formula & symmetry & system & functional & frequency below which heat is carried (50%) [cm-1] & frequency below which heat is carried (90%) [cm-1] \\
\hline
K₅ScO₄ & Pmmn & at a temperature of 300 K & r²SCAN & 45 & 139 \\
SrMgBiF & P4/nmm & at a temperature of 600 K & r2SCAN+rVV10 & 45 & 205 \\
lanthanum iodide & Cmcm & at a temperature of 600 K & r2SCAN+rVV10 & 32 & 93 \\
BeSnP2 & I-42d & at 600 K & r²SCAN & 62 & 107 \\
Te₂SeO₇ & Pmn2₁ & at a temperature of 300 K & r2SCAN+rVV10 & 39 & 202 \\
perovskite gadolinium chromite & - & at a temperature of 300 K & r2SCAN+U & 63 & 225 \\
Cd₃PCl₃ & P-3m1 & at a temperature of 300 K & r2SCAN+rVV10 & 26 & 124 \\
Bi₆MnTe₁₀ & R-3m & at a temperature of 300 K & r2SCAN+rVV10 & 31 & 83 \\